Simulation summary

crystal	space group	system	method	mean radial shift ⟨Δr⟩ of the defect's first neighbours (negative if inward) [Å]	maximum atomic displacement in the host lattice [Å]
Ba2Au3InGa4	P-4m2	neutral Au vacancy (5-fold site), 30-atom cell	DFT-r2SCAN	-0.116	0.357